DFT results

At the DFT (r2SCAN) level, CrRu6Al5 in Cmmm shows an elastic constant (C44) of 120 GPa, an elastic constant (C55) of 126 GPa and an elastic constant (C66) of 114 GPa.
At the r2SCAN+U+rVV10 level, NaTlFe2Br8 in C2/m shows an elastic constant (C44) of 8.9 GPa, an elastic constant (C55) of 3.9 GPa, an elastic constant (C66) of 3.5 GPa, an elastic constant (C15) of -1.1 GPa, an elastic constant (C25) of -1.4 GPa and an elastic constant (C35) of -1.5 GPa.
At the DFT (r2SCAN) level, epsilon-Ag₂O₁₁V₄ shows an electrons per atom (filled shells, Ag 4d) of 9.8, a band centre from the valence band top (filled shells, Ag 4d) of -1.45 eV, an electrons per atom (filled shells, V 3d) of 2.9, a band centre from the valence band top (filled shells, V 3d) of -4.21 eV, an electrons per atom (filled shells, O 2p) of 4.8 and a band centre from the valence band top (filled shells, O 2p) of -3.43 eV.
At the r2SCAN+SOC level, Ag₂GeO₃ in Cmc2₁, orthorhombic shows a r2SCAN gap with the coupling of 0.23 eV. Experimentally, Ag2GeO3 (phase not stated) has a band gap of 1.8 eV.